{"compound": "InGa2AlSb3As", "space_group": "P1", "method": "MACE-MPA-0 (machine-learned potential)", "formation energy per atom [eV/atom]": -0.19}
{"compound": "monoclinic molybdenum platinum sulfide MoPt2S6", "space_group": "No. 12", "method": "DFT-HSE06", "remark": "doubtful: it includes the strain energy of another functional's geometry", "formation energy per atom [eV/atom]": -0.43}
{"compound": "trigonal ordered Sn0.25Si0.25Ge0.5", "space_group": "No. 156", "method": "revTPSS", "remark": "doubtful: it includes the strain energy of another functional's geometry", "formation energy per atom [eV/atom]": 0.08}
{"compound": "monoclinic ordered PbGe1.5Si1.5", "space_group": "No. 6", "method": "AM05", "formation energy per atom [eV/atom]": 0.26}
{"compound": "La2NiPd", "space_group": "P4/mmm", "method": "rSCAN", "remark": "doubtful: it includes the strain energy of another functional's geometry", "formation energy per atom [eV/atom]": -0.48}
{"compound": "orthorhombic calcium magnesium hafnium oxide CaMgHf2O6", "space_group": "No. 44", "method": "DFT-PBEsol", "formation energy per atom [eV/atom]": -3.24}
{"compound": "rhombohedral Ra2LaSbO6", "space_group": "No. 148", "method": "DFT-PBEsol", "formation energy per atom [eV/atom]": -2.63}
{"compound": "orthorhombic Mo2CSi", "space_group": "No. 31", "method": "DFT-PBEsol", "formation energy per atom [eV/atom]": -0.16}
{"compound": "MgPt2Al", "space_group": "I4/mmm", "method": "DFT-HSE06", "formation energy per atom [eV/atom]": -1.09}
{"compound": "monoclinic cesium indium gallium selenide Cs2InGaSe4", "space_group": "No. 5", "method": "PBEsol+D3(BJ)", "formation energy per atom [eV/atom]": -0.92}
{"compound": "triclinic CsTaOBrCl3", "space_group": "No. 1", "method": "DFT-r2SCAN", "formation energy per atom [eV/atom]": -2.07}
{"compound": "trigonal silver aluminum sulfide AgAlS2", "space_group": "No. 156", "method": "MACE-MPA-0+D3(BJ) (machine-learned potential)", "formation energy per atom [eV/atom]": -0.79}
{"compound": "half-Heusler LuPtBi", "method": "DFT-r2SCAN", "formation energy per atom [eV/atom]": -1.10}
{"compound": "orthorhombic Hf-Ta-Ga compound HfTaGa", "space_group": "No. 69", "method": "DFT-PBEsol", "formation energy per atom [eV/atom]": -0.39}
{"compound": "tetragonal Y-Cu-Al compound YCuAl5", "space_group": "No. 123", "method": "DFT-PBEsol", "formation energy per atom [eV/atom]": -0.29}
{"compound": "Ta3V2CN4", "space_group": "P-6m2", "method": "DFT-PBEsol", "formation energy per atom [eV/atom]": -1.09}
{"compound": "Sb3Al2P3As2", "space_group": "Imm2", "method": "N12", "formation energy per atom [eV/atom]": 0.08}
{"compound": "trigonal MgCd2SSe2", "space_group": "No. 156", "method": "DFT-HSE06", "remark": "doubtful: it includes the strain energy of another functional's geometry", "formation energy per atom [eV/atom]": -0.87}
{"compound": "cubic Sr-Zn-Y compound SrZn2Y", "space_group": "No. 225", "method": "TPSS", "formation energy per atom [eV/atom]": -0.15}
{"compound": "rhombohedral cadmium magnesium sulfide Cd2Mg5S7", "space_group": "No. 160", "method": "MACE-MPA-0+D3(BJ) (machine-learned potential)", "formation energy per atom [eV/atom]": -1.26}
{"compound": "cubic Mg-Nb-Cu compound MgNbCu4", "space_group": "No. 216", "method": "r2SCAN+SOC", "formation energy per atom [eV/atom]": 0.08}
{"compound": "In2AlPSb2", "space_group": "I-4m2", "method": "PBEsol+D3", "formation energy per atom [eV/atom]": -0.11}
{"compound": "tetragonal ordered Fe3Sn0.5Ge0.5", "space_group": "No. 123", "method": "DFT-r2SCAN", "formation energy per atom [eV/atom]": 0.02}
{"compound": "tetragonal Pd-Au-In compound Pd2AuIn", "space_group": "No. 123", "method": "RPA@r2SCAN", "remark": "doubtful: it includes the strain energy of another functional's geometry", "formation energy per atom [eV/atom]": -0.50}
{"compound": "trigonal niobium tungsten aluminum nitride NbW2AlN4", "space_group": "No. 156", "method": "PET-OMat-S (machine-learned potential)", "formation energy per atom [eV/atom]": -0.54}
{"compound": "trigonal GeSb4STe6", "space_group": "No. 164", "method": "rVV10", "formation energy per atom [eV/atom]": -0.16}
{"compound": "tetragonal copper tin telluride Cu3SnTe4", "space_group": "No. 121", "method": "PET-OMAD-S (machine-learned potential)", "formation energy per atom [eV/atom]": -0.08}
{"compound": "orthorhombic Ni-Ag-Al compound NiAgAl", "space_group": "No. 63", "method": "optB88-vdW", "remark": "doubtful: it relaxed to a cell whose proportions differ from the given one's by over 8%", "formation energy per atom [eV/atom]": -0.30}
{"compound": "monoclinic Ta-W-Mo compound Ta2W2Mo", "space_group": "No. 12", "method": "DFT (LDA)", "formation energy per atom [eV/atom]": -0.10}
{"compound": "monoclinic zirconium titanium tungsten silicide ZrTiWSi6", "space_group": "No. 3", "method": "PET-OMAD-S (machine-learned potential)", "formation energy per atom [eV/atom]": -0.56}
{"compound": "tetragonal Mn-In-Sn compound MnInSn", "space_group": "No. 107", "method": "DFT-HSE06", "formation energy per atom [eV/atom]": 0.08}
{"compound": "Li2MgHgF6", "space_group": "R3", "method": "r2SCAN+SOC", "formation energy per atom [eV/atom]": -2.86}